adsorbate-free GaP(001) in the 2×4 mixed-dimer structure, neutral As atom on P's site, periodic surface cell, 2.36 nm² | HSE06-D3(BJ)//r2SCAN+rVV10 (remark: r2SCAN+rVV10 missed its lab check) | seventh-to-top-layer segregation energy, negative if favorable: -0.30 eV | segregation energy from the seventh atomic layer to the third atomic layer (negative if favourable): -0.14 eV | ΔE_seg(7→5), negative = favourable: -0.06 eV